Simulation summary

formula; symmetry; theory; result
CsRbNpCl6; P-31c; r2SCAN+U; "electrons per atom (filled shells, Cs 5p) 6.0; band centre from the valence band top (filled shells, Cs 5p) -6.33 eV; electrons per atom (filled shells, Rb 4p) 6.0; band centre from the valence band top (filled shells, Rb 4p) -9.14 eV; electrons per atom (filled shells, Np 6d) 2.1; electrons per atom (filled shells, Np 5f) 3.8"
ordered Mg₀.₇₅Zn₀.₂₅; Cmcm; DFT (r2SCAN); energy of formation -0.05 eV per atom